Calculated properties

nonpolar orthorhombic Pbcn HfO₂ co-doped with 6.25% La on the cation sublattice and 3.12% F on the anion sublattice (fully relaxed Hf₃₀La₂O₆₂F₂ supercell, one special quasi-random structure) was studied in r2SCAN+rVV10, where its mean La charge state from Bader partitioning, positive for electron loss equals 2.20 e, its mean Hf charge state from Bader partitioning, positive for electron loss equals 2.74 e, its mean O charge state from Bader partitioning, positive for electron loss equals -1.37 e and its mean F charge state from Bader partitioning, positive for electron loss equals -0.82 e.
the reaction SiH2OCH3* → SiHOCH3* + H* on Si-terminated TaSi2(10-12) was studied in harmonic transition-state theory on rev-vdW-DF2 (remark: this method missed its lab check on barriers; the surface itself rearranges), where its decadic logarithm of the forward rate coefficient in s⁻¹ at 200 °C equals 10.2, its decadic logarithm of the forward rate coefficient in s⁻¹ at 300 °C equals 10.7, its decadic logarithm of the forward rate coefficient in s⁻¹ at 400 °C equals 11.1 and its log10 of the backward rate constant in site⁻¹ s⁻¹ at 300 °C and unit coverages equals 8.9.
Within harmonic transition-state theory on RPBE//rev-vdW-DF2, the elementary step SiH₂CH₂CHCH₂* → SiHCH₂CHCH₂* + H* on the Si-terminated (011) surface of MnP-type RhSi (axes b < a < c) (remark: no saddle was found on the path) is found to have a decadic logarithm of the forward rate coefficient in s⁻¹ at 200 °C of 9.6, a decadic logarithm of the forward rate coefficient in s⁻¹ at 300 °C of 10.4, a decadic logarithm of the forward rate coefficient in s⁻¹ at 400 °C of 11.0 and a log10 of the backward rate constant in site⁻¹ s⁻¹ at 300 °C and unit coverages of 7.4.
antipolar Pbca-ZrO₂ with 3.12% of the host cations replaced by gallium and 3.12% by niobium (fully relaxed Zr₃₀GaNbO₆₄ supercell, one special quasi-random structure) was studied in PBEsol (remark: not checked against measurements), where its shortest lattice parameter of the pseudocubic cell equals 5.012 Å, its second-longest pseudocubic lattice parameter equals 5.062 Å and its largest pseudocubic lattice parameter equals 5.233 Å.